Relaxed structures from a DFT study of the aqueous cleavage of the Ga-N bond of Ga(OH)2(H2O)-NHGa(OH)2(H2O) (a cluster model of GaN) by H2PO4⁻; 3 further explicit waters

They can include metastable forms and fragments. Learned potentials proposed many of the starting structures.

An intermediate (2 Ga, 17 H, 1 N, 13 O and 1 P atoms, charge -1, singlet), relaxed in B3LYP-D4 in a continuum of water:
34
pbc="F F F"
O 0.67 0.421 2.172
Ga 1.597 0.806 0.379
O 0.724 2.454 0.304
O 3.305 0.597 1.074
N 0.787 -0.799 -0.455
Ga -1.016 -0.795 -1.216
O 0.785 1.648 -3.37
O -0.755 -0.488 -3.03
O -1.872 -2.397 -0.822
O -4.006 1.444 0.858
P -2.527 1.215 0.764
O -1.906 0.435 1.923
O -2.157 0.529 -0.599
O -1.821 2.653 0.701
O -1.79 -2.278 1.917
O 2.548 1.301 -1.458
O 0.816 -2.235 2.626
H 0.829 -0.519 2.455
H 0.956 2.948 -0.495
H 3.267 0.362 2.012
H 0.921 -2.576 3.526
H 1.414 -1.112 -1.203
H 1.913 1.419 -2.232
H -1.593 -0.418 -3.511
H -1.406 -3.155 -1.208
H -0.816 2.587 0.549
H -0.34 0.482 2.09
H 1.154 1.621 -4.265
H -1.834 -2.461 0.946
H -1.904 -1.294 1.959
H 0.181 0.852 -3.303
H 3.211 0.651 -1.74
H -0.148 -2.355 2.404
H 0.812 -1.544 0.249

The products' complex (2 Ga, 17 H, 1 N, 13 O and 1 P atoms, charge -1, singlet), relaxed in B3LYP-D4 in a continuum of water:
34
pbc="F F F"
O 1.201 -0.366 2.423
Ga 1.774 -1.114 0.563
O 0.154 -1.992 0.403
O 3.306 -1.878 1.259
N 1.876 0.739 -0.168
Ga -2.014 0.498 -1.132
O -0.583 1.665 -1.119
O 0.902 -0.884 -3.239
O -1.287 -1.11 -1.761
O -2.798 0.277 0.554
P -2.276 -0.022 2.001
O -3.398 0.112 2.988
O -1.8 -1.55 2.009
O -1.043 0.844 2.288
O 2.41 -1.858 -1.317
O -3.481 1.038 -2.127
O -0.762 3.259 1.188
H 0.31 0.14 2.393
H -0.305 -1.774 -0.443
H 3.358 -1.75 2.216
H 1.065 0.062 -3.37
H 0.949 1.044 -0.556
H -0.698 2.339 -0.416
H 0.034 -0.933 -2.743
H -1.96 -1.718 -2.1
H 1.846 0.223 2.843
H 2.135 1.412 0.558
H -0.995 -1.731 1.402
H 3.348 -1.693 -1.502
H 1.894 -1.482 -2.096
H -3.231 1.238 -3.041
H 2.568 0.819 -0.918
H -0.915 2.39 1.652
H -1.584 3.757 1.308
